First-principles data

PET-MAD-S 1.6 (machine-learned potential) run on VZn2Al [No. 123], -3% biaxial strain parallel to (100) finished: E(ε) − E(0) = 17.77 meV per atom, average in-plane normal stress (+ tensile, − compressive) = -7.556 GPa
PET-OMAD-S (machine-learned potential) run on PtCuSn2 [P-3m1], +1.6% biaxial strain in the (0001) plane finished: E(ε) − E(0) = 5.125 meV per atom, average in-plane normal stress (+ tensile, − compressive) = 2.554 GPa
PET-OMat-S (machine-learned potential) run on VCr3Si4 [No. 146], +2.4% biaxial strain in (0001), no Poisson relaxation finished: E(ε) − E(0) = 17.35 meV per atom, average in-plane normal stress (+ tensile, − compressive) = 8.843 GPa
MACE-MPA-0 (machine-learned potential) run on LaRu3Si2 [No. 191], -2.4% biaxial strain in (0001), no Poisson relaxation finished: E(ε) − E(0) = 21.90 meV per atom, average in-plane normal stress (+ tensile, − compressive) = -9.127 GPa
MACE-MPA-0 (machine-learned potential) run on ordered Sn0.5Ge0.25Si0.25O2 [No. 65], +1.5% biaxial strain parallel to (001) finished: E(ε) − E(0) = 4.747 meV per atom, average in-plane normal stress (+ tensile, − compressive) = 4.622 GPa
DFT-PBE run on Li2TaNbO6 [R-3], +3% uniaxial strain along [11-20] finished: E(ε) − E(0) = 6.100 meV per atom, longitudinal stress in uniaxial tension (+) or compression (−) = 6.335 GPa
DFT-r2SCAN run on ordered Sn0.25Ge0.375Si0.375 [No. 6], +2.4% biaxial strain parallel to (001) finished: E(ε) − E(0) = 12.97 meV per atom, average in-plane normal stress (+ tensile, − compressive) = 3.359 GPa
PET-OMAD-S (machine-learned potential) run on FeB-type TiSi [No. 62], [010], [100] shear strain component = +2.4% finished: E(ε) − E(0) = 3.613 meV per atom, shear stress = 3.339 GPa
DFT-r2SCAN run on rock-salt SnTe [Fm-3m], +3% biaxial strain in the (001) plane finished: E(ε) − E(0) = 20.91 meV per atom, average in-plane normal stress (+ tensile, − compressive) = 3.189 GPa
DFT (LDA) run on MgCd3O4 [P3m1], -0.5% uniaxial strain along [0001] finished: E(ε) − E(0) = 0.086 meV per atom, longitudinal stress in uniaxial tension (+) or compression (−) = -0.358 GPa
r2SCAN+D3(BJ) run on ordered Hf0.5Ti0.5Se2 [No. 164], uniaxial [11-20] strain of +3% finished: E(ε) − E(0) = 7.041 meV per atom, longitudinal stress in uniaxial tension (+) or compression (−) = 3.242 GPa
PET-MAD-S 1.6+D3(BJ) (machine-learned potential) run on La2SSe2 [P-6m2], +2.4% biaxial strain in the (10-10) plane, other dimensions held finished: E(ε) − E(0) = 12.04 meV per atom, average in-plane normal stress (+ tensile, − compressive) = 2.276 GPa
Stillinger-Weber (force field) run on ordered ZnS0.4Te0.6 [No. 160], uniaxial [1-100] strain of -2.25% finished: E(ε) − E(0) = 4.612 meV per atom, longitudinal stress in uniaxial tension (+) or compression (−) = -2.632 GPa
MACE-MPA-0 (machine-learned potential) run on M'-type YTaO4, -2.25% biaxial strain in (001), no Poisson relaxation finished: E(ε) − E(0) = 12.50 meV per atom, average in-plane normal stress (+ tensile, − compressive) = -7.543 GPa
PW91 run on Ta2O5 [No. 65], uniaxial [010] strain of +2.4% finished: E(ε) − E(0) = 5.868 meV per atom, longitudinal stress in uniaxial tension (+) or compression (−) = 5.690 GPa
PET-OMat-S (machine-learned potential) run on Ru3Co [No. 44], uniaxial [010] strain of +1.5% finished: E(ε) − E(0) = 3.815 meV per atom, longitudinal stress in uniaxial tension (+) or compression (−) = 6.324 GPa
PET-OMat-S (machine-learned potential) run on orthorhombic perovskite RbNbO3, uniaxial [001] strain of -2.4% finished: E(ε) − E(0) = 2.007 meV per atom, longitudinal stress in uniaxial tension (+) or compression (−) = -2.006 GPa
DFT-PBEsol run on ZrSiC2 [No. 160], +2.4% biaxial strain parallel to (0001) finished: E(ε) − E(0) = 14.04 meV per atom, average in-plane normal stress (+ tensile, − compressive) = 7.013 GPa
DFT-PBEsol run on Hf2ZrTiO8 [P2], +1% biaxial strain in the (001) plane finished: E(ε) − E(0) = 2.142 meV per atom, average in-plane normal stress (+ tensile, − compressive) = 2.776 GPa
PBEsol+D3(BJ) run on InN, uniaxial [0001] strain of +0.8% finished: E(ε) − E(0) = 0.494 meV per atom, longitudinal stress in uniaxial tension (+) or compression (−) = 1.411 GPa
DFT-PBE run on 2H-Ge, -1% biaxial strain parallel to (0001) finished: E(ε) − E(0) = 2.455 meV per atom, average in-plane normal stress (+ tensile, − compressive) = -1.638 GPa
DFT-PBEsol run on Ti3C2Ge [P63/mmc], +1.6% biaxial strain in the (0001) plane finished: E(ε) − E(0) = 6.696 meV per atom, average in-plane normal stress (+ tensile, − compressive) = 6.368 GPa
PET-OMat-S (machine-learned potential) run on Hf3Zr2C4N [No. 8], -3% biaxial strain in (100), no Poisson relaxation finished: E(ε) − E(0) = 43.06 meV per atom, average in-plane normal stress (+ tensile, − compressive) = -19.61 GPa
DFT-PBEsol run on Ta3Nb3AsP5 [No. 8], -3.6% axial strain along [001] at fixed cross-section finished: E(ε) − E(0) = 24.16 meV per atom, longitudinal stress in uniaxial tension (+) or compression (−) = -13.76 GPa
PBE+D3(BJ) run on HfSnS4 [No. 12], -3.6% axial strain along [001] at fixed cross-section finished: E(ε) − E(0) = 10.80 meV per atom, longitudinal stress in uniaxial tension (+) or compression (−) = -4.370 GPa
PET-OMat-S (machine-learned potential) run on γ′-Fe4C, uniaxial [110] strain of +1.6% finished: E(ε) − E(0) = 0.838 meV per atom, longitudinal stress in uniaxial tension (+) or compression (−) = 1.543 GPa
DFT-PBE run on ordered Sc0.25Ga0.25Al0.5N [No. 111], +1.6% biaxial strain in (001), no Poisson relaxation finished: E(ε) − E(0) = 6.557 meV per atom, average in-plane normal stress (+ tensile, − compressive) = 5.571 GPa
PET-OMat-S (machine-learned potential) run on NaLiO8Cl2 [Amm2], +2.4% biaxial strain in the (100) plane, other dimensions held finished: E(ε) − E(0) = 1.711 meV per atom, average in-plane normal stress (+ tensile, − compressive) = 0.720 GPa
SevenNet-0 (machine-learned potential) run on CoCl2, sheet, -1.5% uniaxial strain along a shortest lattice vector finished: E(ε) − E(0) = 0.942 meV per atom, in-plane uniaxial stress (+ tensile, − compressive) = -0.561 N/m
DFT-PBE run on bromellite (BeO), +3.6% biaxial strain in (0001), no Poisson relaxation finished: E(ε) − E(0) = 27.50 meV per atom, average in-plane normal stress (+ tensile, − compressive) = 16.49 GPa
CHGNet 0.3.0 (machine-learned potential) run on MoTe2, isolated sheet, biaxial in-plane strain ε = +1% finished: E(ε) − E(0) = 1.432 meV per atom, mean in-plane stress (σxx + σyy)/2 (negative in compression) = 0.544 N/m
PET-OMat-S+D3(BJ) (machine-learned potential) run on AlAs, -0.75% biaxial strain parallel to (001) finished: E(ε) − E(0) = 0.931 meV per atom, average in-plane normal stress (+ tensile, − compressive) = -0.852 GPa